First-principles data

[LDA] Ba2ScBiNb2O9 (space group Cmmm): density of electronic states g(E) within roughly 0.4 eV on either side of the Fermi level = 0.400 states/eV per atom
[vdW-DF-cx] manganic fluoride (space group Pm-3m), AFM stacking of FM (001) layers: magnetization M = 0.00 Bohr magnetons per atom